First-principles data

According to r2SCAN+U+rVV10, KSrCrBr6 (P-31c) has a mean Bader charge (K) of 0.85 e, a mean Bader charge (Sr) of 1.59 e, a mean Bader charge (Cr) of 1.52 e and a mean Bader charge (Br) of -0.66 e. According to r2SCAN+rVV10, K2BaCdBi2 (Pmc21) has a mean Bader charge (K) of 0.72 e, a mean Bader charge (Ba) of 1.25 e, a mean Bader charge (Cd) of 0.06 e and a mean Bader charge (Bi) of -1.38 e. According to r²SCAN, BaPt2Zn3 (P6/mmm, no. 191) has a mean Bader charge (Ba) of 1.22 e, a mean Bader charge (Pt) of -1.04 e and a mean Bader charge (Zn) of 0.28 e. At the r²SCAN level, Y3RhPt (P2_1/c, no. 14) shows a mean Bader charge (Y) of 1.53 e, a mean Bader charge (Rh) of -2.19 e and a mean Bader charge (Pt) of -2.41 e. At the r2SCAN+rVV10 level, C4H7GaO8 (Ibam, no. 72) shows a mean Bader charge (Ga) of 2.06 e, a mean Bader charge (H) of 0.49 e, a mean Bader charge (C) of 1.13 e and a mean Bader charge (O) of -1.25 e. According to r2SCAN+rVV10, TlBaSBr (R3m, no. 160) has a mean Bader charge (Tl) of 0.58 e, a mean Bader charge (Ba) of 1.48 e, a mean Bader charge (S) of -1.27 e and a mean Bader charge (Br) of -0.79 e. At the r²SCAN level, FePd8In2 (Immm, no. 71) shows a mean Bader charge (Fe) of 0.85 e, a mean Bader charge (Pd) of -0.30 e and a mean Bader charge (In) of 0.78 e. According to r²SCAN, ordered Cs0.5Rb0.5Au (Amm2, no. 38) has a mean Bader charge (Cs) of 0.73 e, a mean Bader charge (Rb) of 0.78 e and a mean Bader charge (Au) of -0.75 e.